Simulation summary

When Al₈ZrSc₃ (space group #160) is calculated with r2SCAN, the interband ε2 (3 eV) is 14 and the interband ε2 (5 eV) is 10.
We ran r²SCAN+rVV10 on the 155Gd Mössbauer spectrum of Gd₂O₂IBr (space group #99) and found that its mean isomer shift against a source in SmPd3 is 0.53 mm/s.